DFT results

- Zr₃GeN (space group Cmcm): PET-OMAD-S (machine-learned potential) (remark: without LO-TO splitting) maximum zone-center phonon frequency (no LO-TO splitting) 526 cm^-1
- FePd (space group R-3m): MACE-MPA-0 (machine-learned potential) (remark: without LO-TO splitting) maximum zone-center phonon frequency (no LO-TO splitting) 225 cm^-1
- FeZr₂Si₃ (space group P6₃/mmc): r2SCAN (remark: without LO-TO splitting) maximum zone-center phonon frequency (no LO-TO splitting) 427 cm^-1
- MnLi3Zn4 (space group P4/mmm): MACE-MPA-0 (machine-learned potential) (remark: without LO-TO splitting) maximum zone-center phonon frequency (no LO-TO splitting) 315 cm^-1